At the DFT-r2SCAN level, orthorhombic Sr$_{2}$AuZn$_{2}$ intermetallic [Amm2] shows a ⟨q$_{Bader}$⟩(Sr) of 1.32 e, a ⟨q$_{Bader}$⟩(Au) of -1.32 e and a ⟨q$_{Bader}$⟩(Zn) of -0.66 e.